Computed values

Ni$_7$PdSi$_8$ (nickel palladium silicide) (P-1), Ne$_\text{i}$ center by DFT-r2SCAN -> volume change on inserting one Ne atom 19.2 Å³, change in total cell magnetisation on addition of one neon atom 0.00 μB
Mo$_3$C$_2$ (molybdenum carbide) (R-3c), Ne$_\text{i}$ center by DFT-r2SCAN -> volume change on inserting one Ne atom 9.7 Å³, change in total cell magnetisation on addition of one neon atom 0.00 μB
PbZrO3 (Pbam), interstitial Ne by DFT-r2SCAN -> volume change on inserting one Ne atom 23.8 Å³, change in total cell magnetisation on addition of one neon atom 0.00 μB
intermetallic Fe$_7$Pt$_6$ (R-3m), Ne$_\text{i}$ center by DFT-r2SCAN -> volume change on inserting one Ne atom 25.6 Å³, change in total cell magnetisation on addition of one neon atom 2.3 μB